First-principles data

Within r2SCAN+SOC, La2B3C (Amm2) (remark: doubtful: it includes the strain energy of another functional's geometry) is found to have a formation energy referenced to the I4/mmm phases of LaC$_{2}$ and LaB$_{2}$ of -38.07 meV per atom.